Si(111), with one H on each top Si atom, etch step (*Si)GeH2(OH) + HCl(g) → *SiH + GeH2Cl(OH)(g) (HCl breaking the last Ge-Si back bond), 1.15 nm² cell / HSE06-D3(BJ)//r²SCAN+rVV10 with a ωB97M-V cluster correction (remark: not checked against measurements) / binding energy of the reactant to the surface (negative if bound) -0.38 eV / reaction energy from separated reactants to separated products -0.31 eV / adsorbed product complex energy with respect to the isolated reactants -0.59 eV / E_des of the gaseous product 0.28 eV